Computed values

SnSe2 (space group P63/mmc) by r²SCAN+D3(BJ) (remark: doubtful) => extinction coefficient at 589 nm 1.742
LiYSn2 (space group I4/mmm) by HSE06 hybrid DFT => density of states within about 0.2 eV of the Fermi level 0.259 states/eV per atom, mean Fermi velocity 7.436 10⁵ m/s
GaInZnTe3S (space group P1) by DFT (PBEsol) (remark: doubtful) => mean electron effective mass 0.21 m_e
bcc SF6 (space group Im-3m), at 8 GPa by MACE-MPA-0+D3(BJ) (machine-learned potential) => lowest optical phonon at the zone centre (negative if imaginary) -100.6 cm⁻¹
Ca2NI (space group P63/mmc), biaxial ε_∥ = +2%, (10-10) plane by r²SCAN+D3(BJ)-ATM => volume 23 Å³/atom
Ba2CuNiO4 (space group C2/m), -1% biaxial strain in the (001) plane by PBEsol+SOC => largest spin moment on one atom 0.463 μB, largest orbital moment on one atom, in size 0.017 μB
Tl4Hg3CdCl4 (space group I-42m) by DFT (PBEsol) => formation energy -0.6 eV/atom
MgTiRhAl (space group F-43m) by DFT (PBEsol) => hole mass (harmonic mean over directions) 1.039 m_e, shear modulus (Hill average) 64.61 GPa, Young's modulus (Hill average) 168.0 GPa, elastic constant C11 182.1 GPa, elastic constant C12 118.9 GPa